- corundum (Al$_2$O$_3$), $\mathrm{H_{i}}$–$\mathrm{Ga_{Al}}$ pair, charge -1, C3 symmetry, local vibrational mode: the 2nd highest of 2, a bend or wag of H across its bonds to Ga and Al, 2-fold degenerate: HSE06 at r2SCAN's lattice harmonic wavenumber 1297 cm-1
- Ge(100)-2×1 with the dangling bond of every dimer atom saturated by one H, etch step (*Ge)2(*GeH)GeH + HF(g) + H2O(g) → (*Ge)2GeHF + *GeH2 + H2O(g) (HF breaking the Ge-Ge dimer bond, with H2O as the proton's relay), 1.28 nm² slab model: HSE06-D3(BJ)//r2SCAN+rVV10 with a ωB97M-V cluster correction (remark: not checked against measurements) co-adsorption energy of both molecules before reaction (negative if bound) -0.70 eV, reaction energy (from the separated reactants to the separated products) -0.36 eV, reaction energy (from the separated reactants to the adsorbed products, before desorption) -0.67 eV, desorption energy of the gaseous product 0.32 eV
- the second intermediate in the aqueous cleavage of the Si-N bond of Si(NH2)3-N(SiH3)2 (a cluster model of silicon nitride) by two HF, 3 further explicit waters, etchant at 1 mol/L, its parts already together, associative path; at this point: adduct: ωB97M-V/SMD//B3LYP-D4 Si-N Wiberg bond order (bond to the leaving group) 0.70, intrinsic atomic orbital charge on the central Si 1.78 e, intrinsic atomic orbital charge on the leaving N -1.34 e, Si-F Wiberg bond order (new bond) 0.57
- Hf$_{0.5}$Zr$_{0.5}$O$_2$ (Pca2₁) doped with Te at 3.12% of the cation sublattice, relaxed lattice parameters and positions (zero stress), one Zr$_{16}$Hf$_{15}$TeO$_{64}$ SQS, no configurational averaging: DFT-LDA (remark: not checked against measurements) Hill bulk modulus 228 GPa, Hill shear modulus 113 GPa
- TiN(001)/m-HfO$_2$(010)/TiN(001) (+3.7 O/nm²), Ti atom (bonded to 2 O at 1.93 to 2.21 Å and 4 N at 2.02 to 2.25 Å; bonded to the added O; in the electrode's outer plane) at O on N's site (in the electrode's outer plane) in a stack: r2SCAN ΔSCF (remark: atoms' shifts narrowly missed their lab check; one small model of the interface) core-level Ti 2p binding-energy shift (relative to the same atom without the defect) 0.02 eV
- Ti2AlC in P63/mmc, interstitial H, most stable site, H taken from H2 gas: RPBE on rescaled r2SCAN geometries (remark: not checked against measurements) solution energy (without zero-point energy) -0.11 eV, solution energy (with zero-point energy from r2SCAN) 0.00 eV
- 4H-SiC, $\mathrm{B_{i}}$, total magnetic moment 1 μB for q = 0 and 0 μB for q = -1: HISS (remark: one charge is never the lowest (negative U); such values missed their lab check) emission width at 0 K (hole capture at charge -1) 0.41 eV
- gaseous BiPh, name: phenylbismuth: ωB97M-V//ωB97X-D3(BJ) Bi 6p share of the extra electron's orbital in the relaxed anion 97 %, root-mean-square radius of the extra electron's orbital in the relaxed anion 2.0 Å
- Y$_2$Rh$_3$Ge in R$\bar{3}$m: r2SCAN + spin-orbit coupling + Boltzmann transport (remark: the same calculation in r2SCAN missed its lab check) phonon-limited resistivity at 373 K (along a) 52.9 μΩ cm, phonon-limited resistivity at 373 K (along c) 21.2 μΩ cm, phonon-limited resistivity at 373 K (averaged over directions) 35.3 μΩ cm
- gas-phase dissociative electron attachment e⁻ + SiMe2(CF3) → SiMe2⁻ + CF3: CCSD(T)//ωB97X-D3(BJ) (remark: not checked against measurements) thermochemical threshold energy at 0 K 2.24 eV
- perovskite SrHfO3 with 1 La for Sr and 1 N for O in 8 formula units, lowest arrangement found, stress-free, space group Pm: DFT (PBEsol) (remark: not checked against measurements) lowest zone-center optical phonon (40-atom cell, no LO-TO splitting) 61 cm-1, highest zone-center optical phonon (40-atom cell, no LO-TO splitting) 826 cm-1
- amorphous oxide with a metal composition of In:Ga:Zn = 4:1:1, In atom (bonded to 5 O; to 6 O without the defect; 3.98 Å from the defect) at an O vacancy holding two H (charge +2; as one H on metal and a hydroxyl; the missing O was bonded to 3 In and 1 Ga; nearest metals In at 2.2 Å, In at 2.2 Å, In at 2.3 Å, Ga at 2.4 Å and In at 3.1 Å): LAK on r2SCAN geometries (remark: such values missed their lab check, which had only other elements; a learned potential made the glass; the sign means little, as η is near 1) quadrupole coupling C_Q of ¹¹⁵In 236 MHz
- A-La$_2$O$_3$, $\mathrm{Y_{La}}$, total magnetic moment 1 μB for q = +1 and 0 μB for q = 0: HISS mass-weighted displacement ΔQ between the charge states (+1/0) 3.88 amu^½ Å, largest displacement of an atom between the charge states (+1/0) 0.15 Å
- α-cristobalite SiO$_2$(101) with a single-silanol density of 4.9 nm⁻², band of the bend of OH bonded to Si (mixed with the Si-O stretch of OH bonded to Si; the lower in wavenumber of 2 such; one mode per cell) at the reacting site after the step Hf-O-H* + SiCl4 → Hf-O-SiCl3* + HCl (earlier: HfCl4 binds at O-H and loses Cl as HCl, then H2O replaces the grafted group's Cl with OH, releasing HCl (three times)), A$_{cell}$ = 1.6 nm²: DFT (PBEsol) (remark: not checked against measurements; a dipole slope is far from the other methods'; the product may have lower forms) infrared intensity (per cell, field normal to the surface) 9.9 km/mol
- Ni$_2$Si in Pnma, (111) facet, outer planes as cut: Ni/Ni/Si/Si at depths of 0.0/0.2/0.7/0.9 Å, axes: 5.0 × 3.7 × 7.0 Å: rev-vdW-DF2 (remark: not checked against measurements) surface energy (at mid-range chemical potentials) 2.2 J/m², surface energy (Si-poor limit) 2.2 J/m², surface energy (Si-rich limit) 2.1 J/m²
- bare NiAl(110), surface Al atom (bonded to 6 Ni and 2 Al, and to N of the adsorbate; 0.2 Å above the adsorbate-free surface's top heavy atom; one of 2 alike) beside reacted SiH(NMe2)3 (split into C6H18N3Si (on Al and Ni) and H (on Ni)), coverage 1.08 per nm²: RPBE ΔSCF on r2SCAN+rVV10 geometries (remark: its lab check passed, but had no case like this; its calibration, in a metal, may not carry over; other products may be lower) core-level Al 2p3/2 binding energy (from the Fermi level, calibrated to one measured line) 72.90 eV
- amorphous MoO3 with 4.1 OH per nm² (a model of molybdenum's native oxide), reaction pyridine → C5H5N(H)* (in which the surface's O-H bond parts, with what it took from the surface in brackets), 1.46 nm² cell: rev-vdW-DF2//r2SCAN+rVV10 (remark: not checked against measurements; one patch of a glass that a learned potential made; other bonds change too) reaction energy (from the separated reactants to the adsorbed products) -1.64 eV
- a-HfO$_2$ on a-Al$_2$O$_3$, Al atom (bonded to 4 O at 1.71 to 1.72 Å; 2.2 Å from the defect's centre; 1.5 Å into the amorphous Al2O3 from the interface) at an O vacancy (charge +2; 1.9 Å into the amorphous Al2O3 from the interface) in a stack: r2SCAN ΔSCF on HSE06 geometries (remark: atoms' shifts narrowly missed their lab check; one small model of the interface; includes a wider rearrangement of the stack; the frozen core made Al's shifts 12% off in test molecules) core-level Al 2p binding-energy shift (relative to the mean line inside the amorphous Al2O3 without the defect) -0.10 eV
- YRh$_3$Si$_2$ in P6/mmm, r²SCAN geometry: DFT (PBEsol) product ρλ of resistivity and mean free path (constant mean free path, along a) 38.8 ×10⁻¹⁶ Ω m², product ρλ of resistivity and mean free path (constant mean free path, along c) 8.04 ×10⁻¹⁶ Ω m², product ρλ of resistivity and mean free path (constant mean free path, from the conductivity's mean over directions) 17.1 ×10⁻¹⁶ Ω m²
- H/Si(111), reaction SiH2(g) + H* → SiH3* (insertion in a surface bond) at a surface Si atom, lateral cell area of 1.15 nm²: r2SCAN+rVV10 (remark: a structure isn't fully relaxed) zero-point correction to the reaction energy (from the separated reactants to the product) 0.15 eV
- a-GaZnO (Ga:Zn = 2:1), O atom (bonded to 2 Ga and 1 Zn at 1.81 to 1.99 Å) (the 2nd highest in coupling of 3 such), quenched sample no. 1, free of defects: r2SCAN meta-GGA (remark: such values missed their lab check; a learned potential made the glass) quadrupole coupling C_Q of ¹⁷O 5.45 MHz, field-gradient asymmetry η 0.49
- elementary step cyclo[CCCH$_2$CHCCHCH$_2$CH]* + O* -> cyclo[CCCH$_2$CHCCCH$_2$CH]* + OH* on the Ir(111) surface: optB88-vdW//rev-vdW-DF2 (remark: not checked against measurements) reaction energy (each species adsorbed separately) 0.20 eV
- formation of [MoO(O$_2$)$_2$(OH)]⁻ from aqueous [MoO(O$_2$)$_2$(H$_2$O)$_2$] with release of H$_2$O and H⁺, ligand, in any protonation state: peroxide: PBE0-D3(BJ)/SMD//B3LYP-D4 with no outer waters and a literature proton hydration energy (remark: the same calculation in ωB97M-V/SMD missed its lab check; the method's mean absolute error on like measurements is 4.1 log units) pKa at 25 °C -3.1
- amorphous Si$_3$N$_4$, surface groups: 4.3 NH$_2$/nm² + 4.3 NH/nm², tricarbonyl(trimethylenemethane)ruthenium adsorbed on a full inhibitor layer of 2,2,6,6-tetramethyl-3,5-heptanedione (enol) (bound by Hthd + NH2* → C11H19O2* + NH3; 1.7 per nm²), less one molecule per cell,, slab cell with a surface area of 1.16 nm²: ωB97M-V//r2SCAN+rVV10 (remark: not checked against measurements; one patch of a glass that a learned potential made; the reference layer relaxed to a lower form; the slab has a lower form) molecular adsorption energy (negative if bound) -0.89 eV